Simulation summary

According to PBEsol on rescaled r2SCAN geometries, a suspended 1.47 nm diameter [110]-oriented nanowire of Al (Fm-3m) (30 atoms per unit cell, T = 300 K, transport along the wire axis) (remark: not checked against measurements) has a ballistic conductance at E − EF = -0.2 eV of 34.3 G₀, a ballistic conductance at E − EF = -0.1 eV of 26.2 G₀, a ballistic conductance at E − EF = +0.1 eV of 23.6 G₀ and a ballistic conductance at E − EF = +0.2 eV of 26.0 G₀.
At the DD-PBE0 level, the N-for-O substitution in amorphous In-Zn oxide with 1 In to every 5 Zn (O site originally coordinated by three Zn at 1.96, 1.98 and 2.00 Å and one In at 2.23 Å) (remark: a learned potential made the glass; not checked against measurements, and a related check on crystals missed; a single hole may be bound too weakly; one site in one model) shows a (+1/0) charge transition level below the CBM of 1.25 eV, a (0/-1) charge transition level below the CBM of 0.88 eV, a (+1/0) charge transition level above the VBM of 1.42 eV and a (0/-1) charge transition level above the VBM of 1.79 eV.
At the r²SCAN level, interstitial H near the interface between nitrided SiO2 and the polar faces of 4H-SiC (in amorphous SiO2, 1.1 Å from interface 1 (nitrided SiO2 on Si-face 4H-SiC(0001)), bonded to 1 C for q = +2 and 1 Si for q = -1) (remark: one site in one model; one charge is only metastable; includes a wider rearrangement of the stack; the same calculation in HSE06 missed its lab check) shows an Et − Ev (+2/+1), 4H-SiC of -0.52 eV.
According to scalar-relativistic r2SCAN, the S–Pd pair (neutral atoms, isolated) (energetically most favorable electronic state identified) has a highest occupied one-electron energy level at an internuclear separation of 0.6 Å of -6.25 eV, a highest occupied one-electron energy level at an internuclear separation of 0.7 Å of -6.86 eV, a highest occupied one-electron energy level at an internuclear separation of 0.8 Å of -5.52 eV, a highest occupied one-electron energy level at an internuclear separation of 0.9 Å of -5.52 eV, a highest occupied one-electron energy level at an internuclear separation of 1 Å of -5.08 eV and a highest occupied one-electron energy level at an internuclear separation of 1.1 Å of -5.03 eV.
At the CCSD(T)//ωB97X-D3(BJ) level, the gas-phase electron-impact dissociative ionization SiHF2Cl + e⁻ → H⁺ + SiF2Cl + 2e⁻ (remark: not checked against measurements) shows a thermodynamic threshold energy at 0 K of 17.77 eV.
At the transition-state theory on r2SCAN+rVV10 level, MoF6 adsorbed on O-precovered W(110) (θ = 0.5 ML, threefold hollows, 2×1 structure) (supercell area of 1.13 nm²) (remark: not checked against measurements; includes a rearrangement of the surface) shows an Arrhenius parameter Ea of molecular desorption at 250 °C of 1.81 eV, a base-10 logarithm of the Arrhenius A factor for non-dissociative desorption in s⁻¹ at 250 °C of 17.0, a log10 of the molecular desorption rate constant in s⁻¹ at 150 °C of -4.6, a log10 of the molecular desorption rate constant in s⁻¹ at 250 °C of -0.5, a log10 of the molecular desorption rate constant in s⁻¹ at 350 °C of 2.3 and a log10 of the molecular desorption rate constant in s⁻¹ at 450 °C of 4.3.
According to r2SCAN-D4//ωB97X-D3(BJ), the gas-phase dissociative ionization e⁻ + PtBr2(CO) → PtBr2 + CO⁺ + 2 e⁻ (remark: not checked against measurements) has a thermodynamic threshold energy at 0 K of 15.64 eV.
According to GGA-PBEsol, orthorhombic Pca2_1 HfO2 doped with Si on 6.25% of the cation sites, with uncompensated vacancies on 3.12% of the O sites (zero external stress, single Hf30Si2O62 SQS cell, concerted ferroelectric switching via tetragonal geometry) (remark: the same calculation in r2SCAN+rVV10 missed its lab check; the tetragonal structure is distorted; real films switch at far lower fields) has an intrinsic Ec from the steepest slope of the path (forward) of 17.0 MV/cm and an intrinsic coercive field from the maximum slope of the switching path, backward of 11.6 MV/cm.
At the transition-state theory on r2SCAN+rVV10 level, the reaction MoO2Cl* + H2 → (MoO2Cl·H2)* (with its H-H bond parted) on hydroxylated monoclinic ZrO2(-111), with 4.5 bridging OH per nm², carrying the product of O-H* + MoO2Cl2 → O-MoO2Cl* + HCl (surface cell area 1.33 nm², p = 10 Pa) (remark: not checked against measurements; the precursor's own reaction is doubtful; with estimated vibrations) shows a log10 of the prefactor of the reaction from the adsorbed state in s⁻¹ at 250 °C of 11.7 and a decadic logarithm of the rate coefficient in s⁻¹ for reaction out of the adsorbed state at 250 °C of -6.0.
According to rev-vdW-DF2, *CH3CCHCCH2 → *CH2CCHCCH2 + *H on RuAl(100) (Al-terminated) (remark: not checked against measurements) has a ΔEr (each adsorbed species calculated separately) of 0.61 eV.
According to RPBE at r2SCAN's lattice, a substitutional Se dopant complexed with the H interstitial (Se_Si–H_i) in Si-I (charge +1, C3v symmetry, local vibrational mode: the 2nd highest of 2, a bend or wag of H across its bond to Si, 2-fold degenerate) has a vibrational wavenumber in the harmonic approximation using a cell with 64 sites and a single k point of 771 cm^-1.
At the r²SCAN level, glide on (111) with slip vector 1/2[1-10] in AlSb (F-43m) (shuffle plane, 2% in-plane biaxial compression) shows a magnitude of the slip vector of 4.281 Å.
At the rev-vdW-DF2//r2SCAN+rVV10 level, tetrakis(dimethylamido)hafnium adsorbed on a full inhibitor layer of butanethiol (bound by BuSH → C4H9S* + H*; 5.1 per nm²), less one molecule per cell, on clean C54-TiSi2(001) (supercell area of 1.57 nm²) (remark: not checked against measurements; includes a rearrangement of the surface; the slab has a lower form) shows an adsorption energy of the intact molecule, negative when bound of -0.57 eV.
At the scalar-relativistic ωB97M-V level, an isolated pair of neutral Se and Te atoms (lowest electronic state found, relative to the separate atoms) (remark: not checked against measurements) shows an interaction potential at an internuclear distance of 1.3 Å of 59.62 eV, an interaction potential at an internuclear distance of 1.4 Å of 39.13 eV, an interaction potential at an internuclear distance of 1.5 Å of 24.93 eV, an interaction potential at an internuclear distance of 1.6 Å of 15.10 eV, an interaction potential at an internuclear distance of 1.8 Å of 3.825 eV and an interaction potential at an internuclear distance of 2 Å of -1.050 eV.
According to r²SCAN, fcc Rh symmetric tilt Σ5 (310)/[001] GB with Si solute (solute swapped for a Rh atom 0.6 Å from the plane of the boundary, one per 0.91 nm² of boundary area) (remark: this method missed its lab check) has an energy of the segregated solute minus that of the solute on a substitutional site in bulk Rh of -0.65 eV.
According to r2SCAN+rVV10 + harmonic transition-state theory on rescaled rev-vdW-DF2 geometries and vibrations, outward diffusion of F at the Al/Co-terminated CoAl(110) surface (1.5 F atoms/nm², from its most stable site up to 2.15 Å deep to that on the surface) (remark: not checked against measurements; the slab may have a lower magnetic state) has a log10 of the rate coefficient in 1/s at 200 °C of 12.2, a log10 of the rate coefficient in 1/s at 300 °C of 12.3 and a log10 of the rate coefficient in 1/s at 400 °C of 12.4.